DFT results

TiGa2Al [I-4m2]
functional: HSE06
incompressibility: 115 GPa